{"compound": "ReCoNiAl", "space_group": "P4mm", "method": "SevenNet-l3i5 (machine-learned potential)", "bulk modulus [GPa]": 272}
{"compound": "Hf4VCr2N7", "space_group": "C2/m", "method": "MACE-MPA-0 (machine-learned potential)", "bulk modulus [GPa]": 221}
{"compound": "PtAg", "space_group": "P4/mmm", "method": "EAM (force field)", "bulk modulus [GPa]": 192}
{"compound": "PbHgTe2", "space_group": "R-3m", "method": "PBE", "bulk modulus [GPa]": 42}
{"compound": "Sr2ZrTiO6", "space_group": "Amm2", "method": "rigid-ion Morse (force field)", "remark": "doubtful", "bulk modulus [GPa]": 175}
{"compound": "Ag2Ni3", "space_group": "R-3m", "method": "MACE-MPA-0 (machine-learned potential)", "bulk modulus [GPa]": 135}
{"compound": "InNaO", "space_group": "P4/mmm", "method": "SevenNet-0 (machine-learned potential)", "bulk modulus [GPa]": 43}
{"compound": "nickel", "method": "CHGNet 0.3.0 (machine-learned potential)", "bulk modulus [GPa]": 216, "measured": "bulk modulus 180 GPa (fcc, approximate value)"}